{"formula": "ordered CdSnSb0.5As1.5", "sg": "#5", "xc": "r2SCAN+rVV10", "V/N [Å3/atom]": 29.5}
{"formula": "zinc-blende magnesium selenide", "sg": "#216", "xc": "HSE06 hybrid DFT", "valence band complexity factor N_v*K* from HSE06": 2.0, "minimum effective mass of holes over all directions at the HSE06 level [mₑ]": 1.39, "largest eigenvalue of the HSE06 hole effective mass tensor [mₑ]": 1.39, "minimum same-k energy spacing between the topmost valence band and the next near the valence band maximum in HSE06 [eV]": 0.00, "assured N_v*K* for holes (HSE06)": 2.0, "assured valence-band density of states effective mass at the HSE06 level [mₑ]": 2.20}
{"formula": "MgNi2-type Zn2Nb", "xc": "r2SCAN meta-GGA", "mass density [g/cm³]": 8.40, "energy above the convex hull of competing phases [meV/atom]": -28, "cohesive energy E_c [eV/atom]": 3.36, "electronic DOS g(E_F) [per eV per atom]": 0.28}
{"formula": "Ti2VO4", "sg": "Fdd2", "case": "neutral V vacancy", "xc": "r2SCAN+U", "vacancy-induced change in total magnetic moment [Bohr magnetons]": -1}
{"formula": "silver magnesium gallium telluride AgMg2GaTe4", "sg": "#121", "xc": "r2SCAN+rVV10", "V/N [Å3/atom]": 31.8}
{"formula": "antimony pentafluoride", "sg": "#15", "xc": "rev-vdW-DF2", "ΔH_f [eV/atom]": -2.22}
{"formula": "Ti-Rh-Sn compound Ti2Rh5Sn", "sg": "#55", "xc": "r2SCAN, from the Fermi surface", "direction-averaged plasma frequency [eV]": 2.76}
{"formula": "Fe6PbSi", "sg": "P4/mmm", "xc": "r2SCAN meta-GGA", "magnetic moment per atom [μB/atom]": 1.96}
{"formula": "SrLaMnTaO6", "sg": "Pc", "xc": "HSE06 hybrid DFT", "calculated E_g (direct) [eV]": 4.01}
{"formula": "strontium palladium arsenide SrPd6As4", "sg": "#187", "case": "(10-11) facet", "xc": "r2SCAN meta-GGA", "surface energy γ [J m-2]": 0.78}
{"formula": "Ru2IrB2", "sg": "P4/mbm", "case": "(211) surface", "xc": "r2SCAN meta-GGA", "surface energy γ [J m-2]": 2.21}
{"formula": "pyrochlore gadolinium hafnate", "xc": "HSE06 hybrid DFT", "calculated band-gap energy [eV]": 5.01}
{"formula": "Hf-Ti-Re compound HfTiRe", "sg": "#74", "xc": "r2SCAN meta-GGA", "modulus of rigidity (G) [GPa]": 58, "E [GPa]": 156}
{"formula": "GaS2", "sg": "C2/m", "xc": "r2SCAN+rVV10", "ΔH_f [eV/atom]": -0.53}
{"formula": "thallium aluminum nitride TlAl31N32", "sg": "#215", "xc": "r2SCAN meta-GGA", "mass density [g/cm³]": 3.64, "energy above the convex hull of competing phases [meV/atom]": 65, "cohesive energy E_c [eV/atom]": 5.68}
{"formula": "Sr-Ir-In compound SrIr2In5", "sg": "#71", "case": "(010) facet", "xc": "RPBE", "RPBE-calculated carbon adsorption energy ΔE_C* [eV]": 2.299, "RPBE-calculated adsorption energy E_ads for CH3 [eV]": 0.87, "E_ads(C) − E_ads(CH3) (RPBE) [eV]": 1.43}
{"formula": "ordered Mg0.5Hg0.5Se", "sg": "#31", "xc": "G₀W₀@r2SCAN (with r2SCAN's spin-orbit coupling added)", "calculated energy of the minimum direct gap above E_g in G₀W₀ with SO coupling [eV]": 0.00}
{"formula": "Ta-Co-Be compound Ta4CoBe", "sg": "#97", "xc": "r2SCAN meta-GGA", "magnetic moment per atom [μB/atom]": 0.00}
{"formula": "tin dioxide", "sg": "#60", "expt.": "SnO2 (P42/mnm): cohesive energy 330 kcal/mol (atomization energy per formula unit); SnO2 (cassiterite, P42/mnm): density 6.9 g/cm³ (specific gravity)", "xc": "r2SCAN meta-GGA", "mass density [g/cm³]": 6.95, "energy above the convex hull of competing phases [meV/atom]": 11, "cohesive energy E_c [eV/atom]": 4.84}
{"formula": "CaSn2O3", "sg": "Pnma", "case": "(101) surface", "xc": "r2SCAN meta-GGA", "surface energy γ [J m-2]": 0.55}
{"formula": "Sm8IrPd7Sb16", "sg": "I-4m2", "xc": "r2SCAN meta-GGA", "bulk modulus B_0 [GPa]": 74}
{"formula": "Hf6CN2", "sg": "#136", "xc": "r2SCAN meta-GGA", "ΔH_f [eV/atom]": -1.15}
{"formula": "TcY8Si7O28", "sg": "#1", "xc": "r2SCAN meta-GGA", "V/N [Å3/atom]": 13.1}
{"formula": "chalcopyrite silver gallium selenide", "case": "(110) facet", "xc": "the study of adsorption in HSE06 (starting from r2SCAN+rVV10's structures)", "ΔE_C* (HSE06) [eV]": 5.36}